Crystal	Space group	Functional	DOS near EF (about ±0.2 eV) [states/eV per atom]	Average electron speed at the Fermi level [10⁵ m/s]	Spin polarization near EF [%]	Largest local spin magnetic moment μ_spin [μ_B]	measured
BeCo	Pm-3m	PBEsol	0.921	3.554	-52.79	0.413	-
B2 VFe	-	PBE	1.155	3.140	56.70	1.314	ordered moment = 0.9 μB (for Fe, ordered alloy, sublattice average, slight atomic disorder, neutron diffraction)